Simulation summary

At the DFT-r2SCAN level, V₆ZnSn (R-3m) shows a mean atomic volume of 14.8 Å^3/atom.

According to HSE06+D3, HfSbSiSe₆ (C2/m) has a mean atomic volume of 25.2 Å^3/atom.